Compound	Symmetry	Case	Theory	Remark	Result
perovskite strontium tantalum oxynitride	-	holes	HSE06 + spin-orbit coupling	-	Seebeck coefficient (1e+18 cm⁻³ doping, 600 K) 596 μV K⁻¹; Seebeck coefficient (1e+19 cm⁻³ doping, 600 K) 399 μV K⁻¹; Seebeck coefficient (1e+20 cm⁻³ doping, 600 K) 216 μV K⁻¹; Seebeck coefficient (1e+21 cm⁻³ doping, 600 K) 98 μV K⁻¹
K2NaAlF6	Fm-3m	holes	r2SCAN + spin-orbit coupling	The holes are so heavy that they may hop rather than move in bands, which the calculation assumes	Seebeck coefficient (1e+18 cm⁻³ doping, 600 K) 876 μV K⁻¹; Seebeck coefficient (1e+19 cm⁻³ doping, 600 K) 678 μV K⁻¹; Seebeck coefficient (1e+20 cm⁻³ doping, 600 K) 480 μV K⁻¹; Seebeck coefficient (1e+21 cm⁻³ doping, 600 K) 281 μV K⁻¹
aluminium fluoride	#63	holes	HSE06 + spin-orbit coupling	-	Seebeck coefficient (1e+18 cm⁻³ doping, 600 K) 818 μV K⁻¹; Seebeck coefficient (1e+19 cm⁻³ doping, 600 K) 620 μV K⁻¹; Seebeck coefficient (1e+20 cm⁻³ doping, 600 K) 422 μV K⁻¹; Seebeck coefficient (1e+21 cm⁻³ doping, 600 K) 228 μV K⁻¹
HgCdTe2	Cm	electrons	r2SCAN + spin-orbit coupling	The undoped crystal's own electrons and holes change the coefficient by 10 μV/K or more up to 10¹⁸ per cm³ at 600 K and up to 10¹⁸ at 900 K, and the second set's often at heavier doping and lower temperature too. Those values hang on the gap, and on giving electrons and holes the same relaxation time. r2SCAN usually makes a gap too narrow. HSE06 gives these bands a gap of 0.45 eV	Seebeck coefficient (1e+18 cm⁻³ doping, 600 K) -125 μV K⁻¹; Seebeck coefficient (1e+19 cm⁻³ doping, 600 K) -77 μV K⁻¹